BiGaF8 (space group #12) / r2SCAN / electronic permittivity by r2SCAN 2.19
BaLa12Sn2MoO24 (space group P-1) / r2SCAN (remark: the magnetic order is undecided) / largest atomic moment 2.15 μB / magnetisation 0.07 T / lead of parallel spins over the best other order 0.0 meV per magnetic atom
Bi4Cu8O4S7 (space group P2/m) / r²SCAN+rVV10 / calculated band gap 0.00 eV
AgCu4Pt3O8 (space group #10) / r2SCAN / bulk modulus 167 GPa
Ca2HfTiO6 (space group P21/c) / r2SCAN / energy of formation -3.56 eV per atom
ScPtIn (space group #189) / r2SCAN / net moment 0.00 μB per atom
GaN / the study of doping limits (r²SCAN, against HSE06's band edges) / n-type doping limit below the conduction-band bottom -1.20 eV / p-type doping limit above the valence-band top 0.14 eV
6H-AlN, (11-20)-oriented surface / r2SCAN / ionization potential 5.80 eV